DFT results

Formula & Symmetry & Case & Functional & Remark & Result \\
\hline
Fe3Ir8(100) surface & C2/m & 4.1 Å film & r2SCAN & doubtful & E_vac − EF 5.1 eV \\
MgNb2Rh3(110) surface & P4/mmm & 4.1 Å film & HISS & doubtful: it includes the strain energy of another functional's geometry & E_surf 2.0 J/m2 \\